First-principles data

Calculations on Na3LiS4 [P3m1] with r2SCAN0 yield a theoretical bandgap energy of 3.3 eV. With GFN1-xTB (tight binding), we obtain for W₃MoSe₈ [P6̄m2] (ε_[11̄00] = +1.5%, uniaxial) a theoretical bandgap energy of 1.0 eV. Calculations on SnGeS2 [Cmc21] with HSE06 yield a theoretical bandgap energy of 1.4 eV. With PBE0@PBE, we obtain for 2H-SnS2 [P-3m1] a theoretical bandgap energy of 3.0 eV. Experiment gives SnS2 (P-3m1) a band gap of 2.3 eV (hexagonal).